Computed values

HSE06+D3 predicts that KAlTe2 (space group C2/c) has a calculated smallest direct band-gap energy Eg,dir of 2.85 eV, a calculated SOC-corrected band gap of 2.74 eV, a calculated density of 4.04 g/cm³ and an energy relative to the most stable decomposition products of 36 meV per atom.
HSE06 predicts that Bi4SiSe7 (space group P-3m1) has a calculated smallest direct band-gap energy Eg,dir of 0.59 eV and a calculated SOC-corrected band gap of 0.00 eV.
HSE06 predicts that CaInCrSe4 (space group Imma) has a calculated smallest direct band-gap energy Eg,dir of 1.79 eV and a calculated SOC-corrected band gap of 1.78 eV.
HSE06 predicts that Zn2GeSiN4 (space group P21) has a calculated smallest direct band-gap energy Eg,dir of 4.20 eV and a calculated SOC-corrected band gap of 4.20 eV.
HSE06 gives BaGaAlO4 (space group C2) a calculated smallest direct band-gap energy Eg,dir of 5.36 eV, a calculated SOC-corrected band gap of 5.36 eV, a calculated density of 4.59 g/cm³ and an energy relative to the most stable decomposition products of 10 meV per atom.
HSE06 gives spinel Y2CdS4 (space group Fd-3m) a calculated smallest direct band-gap energy Eg,dir of 2.11 eV, a calculated SOC-corrected band gap of 2.08 eV, a calculated density of 3.91 g/cm³ and an energy relative to the most stable decomposition products of -1 meV per atom. When Y2CdS4 (Fd-3m) is measured, the density is 3.94 g/cm³ (spinel, calculated from X-ray cell).
HSE06 predicts that CuBe2GaTe4 (space group I-4) has a calculated smallest direct band-gap energy Eg,dir of 1.86 eV and a calculated SOC-corrected band gap of 1.34 eV.
HSE06 predicts that Li3LuP2 (space group P-3m1) has a calculated smallest direct band-gap energy Eg,dir of 2.01 eV and a calculated SOC-corrected band gap of 0.78 eV.
HSE06 predicts that Zn3SeS2 (space group Cmc21) has a calculated smallest direct band-gap energy Eg,dir of 3.15 eV and a calculated SOC-corrected band gap of 3.08 eV.
HSE06 predicts that monazite-type strontium selenate has a calculated smallest direct band-gap energy Eg,dir of 6.07 eV, a calculated SOC-corrected band gap of 6.07 eV, a calculated density of 4.31 g/cm³ and an energy relative to the most stable decomposition products of -137 meV per atom. In the lab, it shows a density of 4.25 g/cm³.
HSE06 predicts that Ca4Ta6O19 (space group I23) has a calculated smallest direct band-gap energy Eg,dir of 4.32 eV and a calculated SOC-corrected band gap of 4.33 eV.
HSE06 predicts that full-Heusler Sr2AuBi has a calculated smallest direct band-gap energy Eg,dir of 0.67 eV and a calculated SOC-corrected band gap of 0.39 eV.
HSE06 gives ZnBe4Te5 (space group I-4) a calculated smallest direct band-gap energy Eg,dir of 3.27 eV and a calculated SOC-corrected band gap of 2.44 eV.
HSE06+D3 predicts that AgZn2GaSe4 (space group I-42m) has a calculated smallest direct band-gap energy Eg,dir of 1.96 eV, a calculated SOC-corrected band gap of 1.86 eV, a calculated density of 5.62 g/cm³ and an energy relative to the most stable decomposition products of 7 meV per atom.
HSE06 predicts that MgAlH5 (space group C2221) has a calculated smallest direct band-gap energy Eg,dir of 4.62 eV.
HSE06 predicts that tristrontium tungstate (space group R-3) has a calculated smallest direct band-gap energy Eg,dir of 4.78 eV.